First-principles data

FeCo₅Ga₂ in #139 by DFT-r2SCAN -> NN Co–Co separation 2.43 Å, nearest-neighbour Fe–Co distance 2.43 Å, nearest-neighbour Co–Ga distance 2.51 Å